r2SCAN+rVV10 gives monoclinic HfO<sub>2</sub>, space group P21/c, with Sn substituted on 18.8% of the cation sublattice (cell and ions relaxed to zero stress, single Hf<sub>26</sub>Sn<sub>6</sub>O<sub>64</sub> SQS cell) a mean Sn charge state from Bader partitioning, positive for electron loss of 2.60 e, a mean Hf charge state from Bader partitioning, positive for electron loss of 2.73 e and a mean O charge state from Bader partitioning, positive for electron loss of -1.35 e. r2SCAN+rVV10 gives monoclinic HfO<sub>2</sub>, space group P21/c, with Sn substituted on 12.5% of the cation sublattice (cell and ions relaxed to zero stress, single Hf<sub>28</sub>Sn<sub>4</sub>O<sub>64</sub> SQS cell) a mean Sn charge state from Bader partitioning, positive for electron loss of 2.61 e, a mean Hf charge state from Bader partitioning, positive for electron loss of 2.73 e and a mean O charge state from Bader partitioning, positive for electron loss of -1.35 e. r2SCAN+rVV10 gives Sn-substituted Pbcn HfO<sub>2</sub> (3.12% of cation sites) containing uncompensated O-site vacancies on 1.56% of O sites (cell and ions relaxed to zero stress, single Hf<sub>31</sub>SnO<sub>63</sub> SQS cell) a mean Sn charge state from Bader partitioning, positive for electron loss of 1.47 e, a mean Hf charge state from Bader partitioning, positive for electron loss of 2.73 e and a mean O charge state from Bader partitioning, positive for electron loss of -1.37 e. r2SCAN+rVV10 gives monoclinic HfO<sub>2</sub>, space group P21/c, with Sn substituted on 6.25% of the cation sublattice (polar-phase (001) in-plane lattice, ε<sub>∥</sub> = +2%, this phase in its lowest-energy epitaxial orientation, single quasirandom Hf<sub>30</sub>Sn<sub>2</sub>O<sub>64</sub> supercell) a mean Sn charge state from Bader partitioning, positive for electron loss of 2.61 e, a mean Hf charge state from Bader partitioning, positive for electron loss of 2.72 e and a mean O charge state from Bader partitioning, positive for electron loss of -1.36 e. r2SCAN+rVV10 gives antipolar orthorhombic (Pbca) Hf<sub>0.5</sub>Zr<sub>0.5</sub>O<sub>2</sub> where Sn occupies 6.25% of the cation sites and uncompensated vacancies occupy 3.12% of the O sites (cell and ions relaxed to zero stress, single Hf<sub>15</sub>Zr<sub>15</sub>Sn<sub>2</sub>O<sub>62</sub> SQS cell) a mean Sn charge state from Bader partitioning, positive for electron loss of 1.45 e, a mean Hf charge state from Bader partitioning, positive for electron loss of 2.72 e, a mean Zr charge state from Bader partitioning, positive for electron loss of 2.68 e and a mean O charge state from Bader partitioning, positive for electron loss of -1.35 e. r2SCAN+rVV10 predicts that Sn-substituted HfO<sub>2</sub> with the tetragonal P42/nmc structure and an Sn cation fraction of 25% (cell and ions relaxed to zero stress, single Hf<sub>24</sub>Sn<sub>8</sub>O<sub>64</sub> SQS cell) (remark: the tetragonal cell is distorted, and is tetragonal only on average) has a mean Sn charge state from Bader partitioning, positive for electron loss of 2.59 e, a mean Hf charge state from Bader partitioning, positive for electron loss of 2.74 e and a mean O charge state from Bader partitioning, positive for electron loss of -1.35 e. r2SCAN+rVV10 gives Sn-substituted Pbcn HfO<sub>2</sub> (6.25% of cation sites) containing uncompensated O-site vacancies on 1.56% of O sites (cell and ions relaxed to zero stress, single Hf<sub>30</sub>Sn<sub>2</sub>O<sub>63</sub> SQS cell) a mean Sn charge state from Bader partitioning, positive for electron loss of 2.04 e, a mean Hf charge state from Bader partitioning, positive for electron loss of 2.73 e and a mean O charge state from Bader partitioning, positive for electron loss of -1.37 e. r2SCAN+rVV10 predicts that P21/c-phase HfO<sub>2</sub> doped with tin (3.12% of cations) and containing uncompensated oxygen vacancies (3.12% of oxygen sites) (cell and ions relaxed to zero stress, single Hf<sub>31</sub>SnO<sub>62</sub> SQS cell) has a mean Sn charge state from Bader partitioning, positive for electron loss of 0.42 e, a mean Hf charge state from Bader partitioning, positive for electron loss of 2.71 e and a mean O charge state from Bader partitioning, positive for electron loss of -1.36 e.